Simulation summary

r²SCAN run on tetragonal Mn3Ge (I4/mmm) finished: Im ε_inter at ħω = 0.5 eV = 28, Im ε_inter at ħω = 0.75 eV = 24, Im ε_inter at ħω = 1 eV = 22, Im ε_inter at ħω = 1.25 eV = 19, Im ε_inter at ħω = 1.5 eV = 26, Im ε_inter at ħω = 2 eV = 21
r²SCAN run on Zr4C2SbSe (P-6m2) finished: bare Drude plasma energy = 3.82 eV, smallest eigenvalue of the unscreened plasma frequency tensor = 2.29 eV, lowest plasmon energy ħω_pl = 18.98 eV, quasi-static Q_LSPR (−ε1/ε2) at 633 nm = 0.04, solar absorptivity of the opaque material = 46 %, visible light transmittance of a 10 nm film = 33 %
r2SCAN+rVV10 run on C9H8Br2O3 (P21) finished: ΔEf = -0.18 eV/atom
r²SCAN run on NH4NaLi2(SO4)2 (C2) finished: bulk modulus = 35 GPa
r2SCAN+rVV10 run on InHfTe2 (P-3m1) finished: nearest-neighbour bond length d(Hf–Te) = 2.88 Å, nearest-neighbour bond length d(In–Te) = 3.46 Å
r2SCAN+U run on K2RaMnV2O8 (P-3m1) finished: in-plane (ab) electron effective mass = 3.1 m₀, electron effective mass along [001] = 5.4 m₀
r²SCAN run on Sr4CaNb3O12 (Im-3m) finished: real permittivity ε′ at 633 nm = 3.2, imaginary dielectric function ε2(633 nm) = 0.23
r2SCAN+U run on TlPuO(AsO4) (C2/c) finished: ⟨V_Bader⟩(Tl) = 28.8 Å3, ⟨V_Bader⟩(Pu) = 16.6 Å3, ⟨V_Bader⟩(As) = 8.0 Å3, ⟨V_Bader⟩(O) = 16.2 Å3
r²SCAN run on CaMgPdAg (F-43m) finished: reflectance at 450 nm = 50 %, reflectance at 550 nm = 85 %, reflectance at 633 nm = 91 %, reflectance at 650 nm = 91 %
r2SCAN+rVV10 shifted to the HSE06 gap run on C10H6N6O3 (P-1) finished: E_onset (direct absorption, α = 1/μm) = 3.25 eV, calculated excess of the optical onset over the energy gap = 0.15 eV, E_onset (direct absorption, α = 10/μm) = 3.94 eV, linear absorption coefficient (direct transitions, 589 nm) = 0.00 per μm, theoretical maximum power conversion efficiency of a 0.5 μm thick solar cell from direct absorption = 1.5 %
r2SCAN+rVV10 run on BaTa4S8 (P-1) finished: barium electric field gradient (Vzz) = -18.5 ×10²¹ V/m², η of the EFG at Ba = 0.40, magnitude of the Ba quadrupole coupling constant = 105 MHz, highest ν_NQR(Ba) = 54.1 MHz
r²SCAN run on Hf2Co2Pd (P4/mbm) finished: Bader partial charge averaged over Hf sites = 1.56 e, Bader partial charge averaged over Co sites = -1.05 e, Bader partial charge averaged over Pd sites = -1.01 e